{"formula": "Cd3HgSTe3", "sg": "P3m1", "case": "uniaxial [11-20] strain of -1.5%, laterally clamped", "xc": "Stillinger-Weber (force field)", "energy relative to the unstrained cell [meV/atom]": 1.695, "uniaxial stress, positive in tension [GPa]": -1.117}